normal Si-Si linkage near the interface of Si-lattice-matched strained Si₀.₅Ge₀.₅(001) with SiO₂, 1.6 Å into the Si0.5Ge0.5 from interface 1 | HISS (remark: one site in one model; one charge is only metastable; the same calculation in HSE06 missed its lab check) | energy of the +1/0 transition level relative to the valence-band edge of Si₀.₅Ge₀.₅ -1.30 eV
a Si vacancy near the interface of pseudomorphic Si0.5Ge0.5 on Si(001), 2.1 Å into the Si0.5Ge0.5 from interface 1, at a site bonded to 1 Ge + 3 Si | TASK (remark: one site in one model; the same calculation in HSE06 missed its lab check) | energy of the 0/-1 transition level relative to the valence-band edge of Si₀.₅Ge₀.₅ 0.23 eV | energy of the -1/-2 transition level relative to the valence-band edge of Si₀.₅Ge₀.₅ 0.60 eV
interstitial hydrogen near the interface of a HfO₂/SiO₂ stack on Si₀.₅Ge₀.₅(001) strained to the Si lattice, 1.3 Å into the amorphous SiO2 from interface 1, the upper (001) face of Si0.5Ge0.5 against SiO2, bonded to 1 Si at charge +1, bonded to 1 Si at charge -1 | HSE06 (remark: one site in one model; one charge is only metastable; its rebonding leaves an atom further out short of a bond; this method missed its lab check) | energy of the 0/-1 transition level relative to the valence-band edge of Si₀.₅Ge₀.₅ -0.20 eV | CTL (0/-1) depth below the Si₀.₅Ge₀.₅ CBM 0.93 eV | (0/-1) charge transition level above the VBM of amorphous SiO₂ 4.20 eV | E_C − E_t (0/-1, a-SiO₂) 3.28 eV | (0/-1) charge transition level above the VBM of amorphous HfO₂ 3.51 eV | E_C − E_t (0/-1, a-HfO₂) 2.04 eV